Computed values

r²SCAN predicts that ordered Zr0.5Ti0.5Nb2 (P2/m, monoclinic) has a states at the Fermi level per eV per atom of its element (Zr 4d) of 1.04, a states at the Fermi level per eV per atom of its element (Ti 3d) of 1.54 and a states at the Fermi level per eV per atom of its element (Nb 4d) of 1.02. r²SCAN predicts that CaAg3F12 (R-3c, rhombohedral) has a states at the Fermi level per eV per atom of its element (Ag 4d) of 0.79, a states at the Fermi level per eV per atom of its element (Ca 3d) of 0.023 and a states at the Fermi level per eV per atom of its element (F 2p) of 0.84.